Computed values

MGGAC gives ZnNi₃Si₂ (P6/mmm, No. 191) a D(E) averaged from about 0.2 eV below to about 0.2 eV above EF of 0.432 states/eV per atom.